Computed values

Q: What does HISS give for Ta on Ga's site in β-Ga2O3 [C2/m] (on the Ga site with 6 O neighbours at a mean 2.00 Å, net spin 0 μB at charge +2 and 1 μB at charge +1) (remark: the host also self-traps holes; such barriers missed their lab check, and real ones can be far lower)?
A: The Marcus activation energy for hole capture by the defect in charge state +1 is 2.25 eV.

Task: estimate the DD-r²SCAN result for Si on B's site in h-BN [P63/mmc] (net spin 0 μB at charge +1 and 1 μB at charge 0) (remark: one vibration describes it poorly; the carrier changes its orbital on the way; from an extrapolated curve; such barriers missed their lab check, and real ones can be far lower).
Answer: Eb (Marcus), electron capture, q = +1 0.02 eV

Task: estimate the r²SCAN result for oxygen incorporated on the nitrogen sublattice adjacent to a nitrogen vacancy in β-Si3N4 (at N sites with 3 Si neighbors (average 1.73 Å) and 3 Si neighbors (average 1.74 Å), spin moment 0 μB in the +2 charge state and 1 μB in the +1 charge state, with the +2 charge state in a metastable structure) (remark: one charge is never the lowest (negative U); the pair isn't bound at some charges; such barriers missed their lab check, and real ones can be far lower).
Answer: Eb (Marcus), electron capture, q = +2 1.06 eV, classical activation energy for hole capture at charge +1, from the CC diagram 0.01 eV and Marcus activation energy for hole capture by the defect in charge state +1 0.02 eV

Task: estimate the HSE06 result for magnesium incorporated on the silicon sublattice in 3C-SiC (net spin moment: 2 μB for charge 0, 1 μB for charge -1) (remark: such barriers missed their lab check, and real ones can be far lower).
Answer: Eb (Marcus), electron capture, q = 0 0.87 eV and Marcus activation energy for hole capture by the defect in charge state -1 0.15 eV

Task: estimate the HISS result for indium incorporated on the hafnium sublattice adjacent to lutetium incorporated on the hafnium sublattice in monoclinic HfO2 (net spin moment: 0 μB for charge 0, 1 μB for charge -1) (remark: one charge is never the lowest (negative U); the carrier changes its orbital on the way; one vibration describes it poorly; the host also self-traps holes; from an extrapolated curve; such barriers missed their lab check, and real ones can be far lower).
Answer: Marcus activation energy for hole capture by the defect in charge state -1 0.22 eV

Q: What does r²SCAN give for chromium incorporated on the boron sublattice in cubic BAs [F-43m] (net spin moment: 3 μB for charge 0, 4 μB for charge -1) (remark: the carrier changes its orbital on the way; such barriers missed their lab check, and real ones can be far lower)?
A: The Eb (Marcus), electron capture, q = 0 is 0.07 eV and the Marcus activation energy for hole capture by the defect in charge state -1 is 1.40 eV.

Task: estimate the HSE06 result for a gallium interstitial in zinc-blende GaP [F-43m] (net spin moment: 0 μB for charge +1, 1 μB for charge 0) (remark: one charge is never the lowest (negative U); other motions may carry the capture; one vibration describes it poorly; from an extrapolated curve; such barriers missed their lab check, and real ones can be far lower).
Answer: Marcus activation energy for hole capture by the defect in charge state 0 0.47 eV

Q: What does HSE06 give for magnesium incorporated on the titanium sublattice in rutile (TiO2) (net magnetization 0 μB (q = 0), 1 μB (q = -1), metastable geometry for q = -1) (remark: the same atoms are lower as another defect; one charge is never the lowest (negative U); depends on the cell's size; the host also self-traps holes; from an extrapolated curve; such barriers missed their lab check, and real ones can be far lower)?
A: The Marcus activation energy for hole capture by the defect in charge state -1 is 1.17 eV.

Task: estimate the HISS result for the tantalum interstitial in wurtzite GaN (net magnetization 1 μB (q = +2), 0 μB (q = +1), metastable geometry for q = +1) (remark: the same atoms are lower as another defect; a lower electronic state was found; such barriers missed their lab check, and real ones can be far lower).
Answer: Eb (Marcus), electron capture, q = +2 0.04 eV

Q: What does HISS give for nitrogen incorporated on the arsenic sublattice adjacent to the hydrogen interstitial in cubic GaAs (net spin moment: 0 μB for charge +1, 1 μB for charge 0) (remark: such barriers missed their lab check, and real ones can be far lower)?
A: The Eb (Marcus), electron capture, q = +1 is 0.00 eV, the classical activation energy for hole capture at charge 0, from the CC diagram is 0.37 eV and the Marcus activation energy for hole capture by the defect in charge state 0 is 0.32 eV.

Task: estimate the r²SCAN result for an oxygen interstitial in hexagonal La2O3 (net spin moment: 1 μB for charge -1, 0 μB for charge -2) (remark: one charge is never the lowest (negative U); from an extrapolated curve; such barriers missed their lab check, and real ones can be far lower).
Answer: Eb (Marcus), electron capture, q = -1 1.09 eV

Q: What does r²SCAN give for carbon incorporated on the oxygen sublattice adjacent to the potassium interstitial in low quartz (SiO2) (net magnetization 2 μB (q = +1), 1 μB (q = 0), metastable geometry for q = +1) (remark: one vibration describes it poorly; from an extrapolated curve; such barriers missed their lab check, and real ones can be far lower)?
A: The Eb (Marcus), electron capture, q = +1 is 2.47 eV, the classical activation energy for hole capture at charge 0, from the CC diagram is 0.07 eV and the Marcus activation energy for hole capture by the defect in charge state 0 is 0.01 eV.

Q: What does HSE06 give for cobalt incorporated on the aluminum sublattice in 2H-AlN (net spin moment: 4 μB for charge 0, 3 μB for charge -1) (remark: such barriers missed their lab check, and real ones can be far lower)?
A: The Marcus activation energy for hole capture by the defect in charge state -1 is 0.79 eV.

Task: estimate the DD-r²SCAN result for tungsten incorporated on the hafnium sublattice adjacent to the hydrogen interstitial in ordered Hf0.5Zr0.5O2 [Pc] (net magnetization 1 μB (q = 0), 2 μB (q = -1), metastable geometry for q = 0) (remark: the host also self-traps holes; such barriers missed their lab check, and real ones can be far lower).
Answer: Marcus activation energy for hole capture by the defect in charge state -1 2.08 eV

Task: estimate the DD-r²SCAN result for Ni on In's site in zinc-blende InP [F-43m] (net spin 3 μB at charge 0 and 2 μB at charge -1) (remark: such barriers missed their lab check, and real ones can be far lower).
Answer: Eb (Marcus), electron capture, q = 0 1.30 eV and Marcus activation energy for hole capture by the defect in charge state -1 0.05 eV

Task: estimate the HISS result for nickel incorporated on the zirconium sublattice in m-ZrO2 (net spin moment: 2 μB for charge -2, 1 μB for charge -3) (remark: the carrier changes its orbital on the way; one vibration describes it poorly; from an extrapolated curve; such barriers missed their lab check, and real ones can be far lower).
Answer: Eb (Marcus), electron capture, q = -2 0.23 eV